| Formula | Space group | Case | Method | Remark | Result |
|---|---|---|---|---|---|
| GaAlHf$_{6}$P | P$\bar{6}$ | - | MACE-MPA-0 (machine-learned potential) | - | ΔH$_{f}$ -0.59 eV atom⁻¹ |
| Re$_{2}$TiS$_{4}$Se$_{2}$ | P3m1 | - | PBEsol+DMFT | - | max. long-lived d moment (PM state) 0.055 Bohr magnetons; instantaneous d-shell moment (maximum over sites) 1.496 Bohr magnetons; quasiparticle mass enhancement 1.025 |
| PbCo$_{4}$Sc$_{5}$ | P4/mmm | - | HSE03 | doubtful: it relaxed to a cell whose proportions differ from the given one's by over 8% | total magnetic moment per atom 0.21 μB/atom |
| NbHf$_{3}$C$_{2}$Si$_{2}$ | P$\bar{3}$m1 | P$\bar{3}$m1 ordered phase, 0% dissimilar pairs | r2SCAN | - | spectral reflectance at 589 nm 51.36 %; index of refraction n for 589 nm light 3.492; extinction coefficient at 589 nm 2.922; index of refraction n for 193 nm light 2.024; extinction coefficient at 193 nm 2.042 |